DFT results

| Formula | Symmetry | System | Functional | Remark | ⁸⁹Y principal hyperfine coupling constant (smallest in magnitude) [MHz] | Intermediate-magnitude principal value of the ⁸⁹Y hyperfine tensor [MHz] | ⁸⁹Y principal hyperfine coupling constant (largest in magnitude) [MHz] |
|---|---|---|---|---|---|---|---|
| cubic Y$_2$O$_3$ | Ia-3, no. 206 | defect pair of an O monovacancy and Ca on the Y site, charge 0, spin 1/2, on the Y site with 6 O at a mean 2.28 Å, about C1 symmetry, nucleus: Y with 5 O at 2.22 to 2.30 Å, with the most spin | HSE06 | the isotropic part lacks core polarization | -61.9 | -63.1 | -82.0 |
| monoclinic ZrO2 | P21/c | Nb on Zr's site next to Y on Zr's site, charge -1, spin 1/2, about C1 symmetry, nucleus: Y with 7 O at 2.18 to 2.37 Å, part of the defect, 3.33 Å from the atom with the most spin | HSE06 | hardly checked against measurements for such a metal; the isotropic part lacks core polarization | -1.37 | -1.48 | -1.94 |
| HfSiO$_4$ | I4$_1$/amd, no. 141 | defect pair of Y on the Hf site and a Si-on-Hf antisite, charge -2, spin 1/2, about C1 symmetry, nucleus: Y with 8 O at 2.18 to 2.39 Å, part of the defect, 3.2 Å from the atom with the most spin | HSE06 | the isotropic part lacks core polarization | -0.78 | -0.89 | -1.25 |
| AlN | - | defect pair of Y on the Al site and Mg on the Al site, charge 0, spin 1/2, about Cs symmetry, nucleus: Y with 5 N at 2.14 to 2.81 Å, part of the defect, 2.17 Å from the atom with the most spin | HSE06 | the isotropic part lacks core polarization | -9.79 | -10.8 | -50.0 |